Computed values

HSE06@PBE predicts that a Se atom occupying a S lattice site (SeS) in ordered Zn0.25Cd0.75S (P-43m) (1 of 16 replaced) has a theoretical widest gap near the Fermi level of 2.052 eV and a theoretical gap between filled and empty levels of 2.052 eV.

DFT-PBEsol gives a neutral K self-interstitial (K_i) in bcc K (supercell of 32 atoms) a largest shift of a host atom of 1.823 Å.

DFT-PBEsol predicts that TiMoN2 (P-3m1) has a formation energy of -1.2 eV per atom.

MACE-MPA-0 (machine-learned potential) predicts that a Si atom occupying a Ga lattice site (SiGa) in beta-GaN (1 of 16 replaced) has a substitution energy of -1.1 eV.